{"compound": "Mn(IO3)2", "space_group": "P21", "method": "r2SCAN and HSE06", "maximum thickness-shear electromechanical coupling coefficient k² [%]": 26.5, "maximum e31,f [C/m2]": 0.36, "maximum thin-film energy harvesting figure of merit [GPa]": 1.4}
{"compound": "Mg4P6ON12", "space_group": "I-43m", "method": "r2SCAN meta-GGA", "one-dimensional r.m.s. amplitude of vibration of magnesium atoms at 0 K [Å]": 0.051, "one-dimensional r.m.s. amplitude of vibration of phosphorus atoms at 0 K [Å]": 0.037, "one-dimensional r.m.s. amplitude of vibration of oxygen atoms at 0 K [Å]": 0.055, "one-dimensional r.m.s. amplitude of vibration of nitrogen atoms at 0 K [Å]": 0.050}